DFT results

## interstitial C at the asymmetric 52.2° grain boundary (3 -4 0)/(2 -11 10) (Σ75) in bcc Mo, site ranked 57 of 140 from the most stable by a learned potential, 0.67 solute atoms per nm²
r²SCAN results
remark: not checked against measurements
segregation energy from its most stable site in bulk Mo (negative if bound): -1.15 eV